First-principles data

| crystal | case | functional | remark | result |
|---|---|---|---|---|
| clean Cu(111) | Zn atom (in C2H5Zn; bonded to C, and to 3 Cu of the surface) of reacted ZnEt2 (split into C2H5Zn (on Cu) and C2H5 (on Cu)), coverage 0.67 per nm² | r2SCAN+rVV10 | other products may be lower | bond distance R(Zn–C) 1.96 Å; shortest adsorbate–surface Zn–Cu distance 2.46 Å; length of the longest bond from zinc to surface copper 2.48 Å; height relative to the topmost heavy atom of the surface before adsorption 2.0 Å |
| pristine (010) facet of Pnma NiSi (smallest lattice constant b) | Zn atom (in C2H5Zn; bonded to C, and to 2 Si and 2 Ni of the surface) of reacted ZnEt2 (split into C2H5Zn (on Ni and Si) and C2H5 (on Si)), coverage 0.44 per nm² | r2SCAN+rVV10 | the thin slab distorts; the surface is metastable, as it has a lower form; other products may be lower | bond distance R(Zn–C) 2.06 Å; shortest adsorbate–surface Zn–Si distance 2.37 Å; length of the longest bond from zinc to surface silicon 2.60 Å; shortest adsorbate–surface Zn–Ni distance 2.46 Å; length of the longest bond from zinc to surface nickel 2.81 Å; height relative to the topmost heavy atom of the surface before adsorption 1.1 Å |
| H–Si(100)(2×1) with one Si–H bond per dimer atom | Zn atom (in CH3Zn; bonded to C, and to Si of the surface) of reacted ZnMe2 (split into CH3Zn (on Si) and CH3 (on Si)), coverage 0.85 per nm² | r2SCAN+rVV10 | other products may be lower | bond distance R(Zn–C) 1.93 Å; bond length between adsorbate Zn and surface Si 2.33 Å; height relative to the topmost heavy atom of the surface before adsorption 2.3 Å |
| (0001)-oriented β-Si$_{3}$N$_{4}$ with surface concentrations of 6.0 × 10¹⁴ NH$_{2}$/cm² and 6.0 × 10¹⁴ NH/cm² | Zn atom (bonded to 2 C, and to N of the surface) of intact adsorbed ZnMe2, coverage 0.67 per nm² | r2SCAN+rVV10 | - | bond distance R(Zn–C) 1.96 Å; bond length between adsorbate Zn and surface N 2.20 Å; height relative to the topmost heavy atom of the surface before adsorption 1.9 Å |